First-principles data

Fr2RuF6 (No. 164), neutral vacancy on the Fr sublattice (V(Fr)), supercell of 27 atoms by r²SCAN → average outward breathing displacement of the defect's nearest neighbours 0.048 Å, largest atomic shift in the host crystal 0.150 Å
MgZrCo (No. 63) by GGA-PBEsol → K0 75 GPa
LaAgO (No. 129), Mn on the Ag site (Mn(Ag)), 1 out of 8 by r²SCAN+rVV10 → energy of substitution 1.03 eV
Hf3SnSe8 (P2/m), neutral H interstitial, 24-atom cell, from the pure elements by rVV10 → defect formation energy 0.25 eV
HfPdNi (No. 107), (110) surface, film 9.3 angstroms in thickness by DFT-LDA → N(E) within ~0.2 eV of EF 0.674 states/eV per atom
Fe5Ni (No. 12) by HSE03 (remark: not the ground state) → calculated bandgap 0.00 eV
PbMnBr4 (No. 10), two-dimensional structure, number of layers: 3 by HISS → IP 7.56 eV
SrPtCuAs2 (No. 129), (100) surface, film 6.5 angstroms in thickness by HSE (remark: doubtful: it includes the strain energy of another functional's geometry) → surface energy per unit area 0.88 J m⁻²
Ti3Pd2Al2 (No. 166) by r²SCAN+D3(BJ)-ATM → N(E) within ~0.4 eV of EF 0.518 states/eV per atom, spin polarisation near the Fermi level 25.11 %, maximum atom-resolved spin moment 1.293 μ_B
Si6CGe5 (No. 6) by rev-vdW-DF2 → N(E) within ~0.4 eV of EF 0.087 states/eV per atom
ZrAuGa (No. 186), (11-20) surface, film 6.5 angstroms in thickness by AM05 → work function φ 4.28 eV
HfPt3Pd4 (No. 71), (010) surface, film 9.9 angstroms in thickness by GGA-PBEsol → work function φ 4.98 eV